Computed values

* silicon nitride (Si₃N₄), N knock-on, β-Si3N4 structure, on a threefold axis, bonded to 3 Si, 182-atom cell at 0 K, kicked about 3° off [11-20], 22° from pointing at a bonded neighbour, on a line that passes 0.2 Å from the N atom 4.8 Å ahead, one trajectory after a recoil of 32.6 eV: r²SCAN molecular dynamics E_pot(t = 2.66 fs) − E_pot(perfect crystal) 8.73 eV, E_pot(t = 3.75 fs) − E_pot(perfect crystal) 16.41 eV, E_pot(t = 5.65 fs) − E_pot(perfect crystal) 14.75 eV, E_pot(t = 8.23 fs) − E_pot(perfect crystal) 8.01 eV, E_pot(t = 11.82 fs) − E_pot(perfect crystal) 12.64 eV, E_pot(t = 18.07 fs) − E_pot(perfect crystal) 13.16 eV
* cubic silicon (Si) (Fd3̄m, no. 227), Si knock-on, bonded to 4 Si, 144-atom cell at 0 K, kicked along [-0.33 -0.95 -1], 49° from pointing at a bonded neighbour, on a line that passes 0.9 Å from the Si atom 3.7 Å ahead, one trajectory after a recoil of 11.9 eV: r2SCAN (remark: not checked against measurements) highest potential energy of any trajectory frame, referenced to the ideal crystal 11.02 eV
* aluminum oxide (Al₂O₃), Al knock-on, corundum structure, bonded to 6 O, 190-atom cell at 0 K, kicked along [0.05 0.95 -1 -0.04], 38° from pointing at a bonded neighbour, on a line that passes 0.8 Å from the O atom 4.3 Å ahead, one trajectory after a recoil of 17.2 eV: r2SCAN (remark: not checked against measurements) highest potential energy of any trajectory frame, referenced to the ideal crystal 12.24 eV
* cubic germanium (Ge) (Fd3̄m, no. 227), Ge knock-on, bonded to 4 Ge, 144-atom cell at 0 K, kicked about 3° off [111], 3° from pointing at a bonded neighbour, on a line that passes 0.1 Å from the Ge atom 2.5 Å ahead, one trajectory after a recoil of 11.9 eV: PBEsol on r²SCAN geometries (remark: not checked against measurements) highest potential energy of any trajectory frame, referenced to the ideal crystal 7.90 eV
* hafnia (HfO₂), O knock-on, monoclinic baddeleyite structure, axes a < b < c, β = 99°, bonded to 3 Hf, 192-atom cell at 0 K, kicked along [-1 -0.35 0.36], 68° from pointing at a bonded neighbour, on a line that passes 0.8 Å from the Hf atom 3.5 Å ahead, one trajectory after a recoil of 35.7 eV: r²SCAN molecular dynamics E_pot(t = 312.26 fs) − E_pot(perfect crystal) 15.11 eV, E_pot(t = 469.75 fs) − E_pot(perfect crystal) 12.47 eV
* cubic gallium arsenide (GaAs) (F4̄3m, no. 216), As knock-on, bonded to 4 Ga, 144-atom cell at 0 K, kicked about 3° off [111], 68° from pointing at a bonded neighbour, on a line that passes 2.1 Å from the Ga atom 4.2 Å ahead, one trajectory after a recoil of 11.9 eV: r2SCAN (remark: not checked against measurements) highest potential energy of any trajectory frame, referenced to the ideal crystal 10.69 eV
* cubic magnesium oxide (MgO) (Fm3̄m, no. 225), O knock-on, bonded to 6 Mg, 184-atom cell at 0 K, kicked about 3° off [100], 3° from pointing at a bonded neighbour, on a line that passes 0.1 Å from the Mg atom 2.1 Å ahead, one trajectory after a recoil of 106 eV: PBEsol on r²SCAN geometries (remark: not checked against measurements) highest potential energy of any trajectory frame, referenced to the ideal crystal 64.70 eV
* cubic ordered Si₀.₅Ge₀.₅ (F4̄3m, no. 216), Si knock-on, bonded to 4 Ge, 144-atom cell at 0 K, kicked along [0.34 0.92 -1], 49° from pointing at a bonded neighbour, on a line that passes 1.0 Å from the Si atom 3.8 Å ahead, one trajectory after a recoil of 10.9 eV: HSE06 on r²SCAN geometries (remark: not checked against measurements) highest potential energy of any trajectory frame, referenced to the ideal crystal 9.68 eV
* cubic carbon (C) (Fd3̄m, no. 227), C knock-on, bonded to 4 C, 184-atom cell at 0 K, kicked along [-1 0.19 0], 47° from pointing at a bonded neighbour, on a line that passes 0.7 Å from the C atom 3.5 Å ahead, one trajectory after a recoil of 35.7 eV: r²SCAN molecular dynamics E_pot(t = 25.63 fs) − E_pot(perfect crystal) 27.09 eV, E_pot(t = 36.48 fs) − E_pot(perfect crystal) 26.91 eV, E_pot(t = 54.87 fs) − E_pot(perfect crystal) 28.27 eV, E_pot(t = 81.53 fs) − E_pot(perfect crystal) 26.23 eV, E_pot(t = 122.29 fs) − E_pot(perfect crystal) 26.79 eV